{"compound": "MoO₂Cl₂ adsorbed on the (110) facet of tetragonal-phase MoSi₂ terminated by molybdenum and silicon", "method": "rev-vdW-DF2", "longest Mo-O bond length in the adsorbate [Å]": 1.92}